Calculated properties

Cd4GeSiO8 [I-4] | GGA-PBEsol | formation energy per atom: -1.62 eV atom⁻¹